How well do first-principles methods describe TeI4 (I41/amd)?

Lattice constant a: calculated: r2SCAN+D3(BJ) 16.99 Å; rVV10 16.95 Å; PBEsol 16.8 Å; HSE06 18.26 Å; MS2 17.45 Å; vdW-DF2 17.64 Å; LDA 16.38 Å; r2SCANh 17.49 Å; PBE0 18.29 Å; r2SCAN 17.37 Å; SCAN 17.2 Å; PBE 18.26 Å; r2SCAN0 17.48 Å; optB88-vdW 16.96 Å | expt.: 16.12 Å (tetragonal, X-ray diffraction)
Density: calculated: r2SCAN+D3(BJ) 4.935 g/cm³ | expt.: 5.7 g/cm³ (tetragonal)
Lattice constant c: calculated: revPBE+D3 11.58 Å; vdW-DF-cx 11.64 Å; HSE06 12.15 Å; PBE+D3 11.68 Å; PBEsol 11.66 Å; optB88-vdW 11.81 Å; LDA 11.38 Å; vdW-DF2 12.28 Å; r2SCAN 12.08 Å; HSE06+D3 11.54 Å; r2SCAN+D3 11.86 Å; PBE 12.26 Å; HSEsol 11.71 Å; PBE0 12.17 Å | expt.: 11.2 Å (tetragonal, X-ray diffraction)